InGa3AsP3 in Cm
functional: r2SCAN+rVV10
mean atomic volume: 22 A^3/atom

Ti3PdN in I4/mcm
functional: r2SCAN+rVV10
mean atomic volume: 14 A^3/atom

Na2AuBi in Cmcm
functional: r2SCAN
mean atomic volume: 27 A^3/atom

Ba2SmTaO6 in Pn-3
functional: r2SCAN
mean atomic volume: 16 A^3/atom